Calculated properties

adsorbate-free Ir (111) facet, surface Ir atom (bonded to 9 Ir, and to C of the adsorbate; 0.2 Å above the adsorbate-free surface's top heavy atom) beside intact adsorbed CoCp(CO)2, coverage 0.98 per nm²; RPBE ΔSCF on r2SCAN+rVV10 geometries (remark: its lab check passed, but had no case like this; partly dissociated, with a bond stretched by over 18%; at best metastable, as a reacted form is lower); core-level Ir 4f7/2 binding energy (from the Fermi level, calibrated to one measured line) 60.85 eV; core-level Ir 4f7/2 binding-energy shift (relative to the substrate's own line) 0.04 eV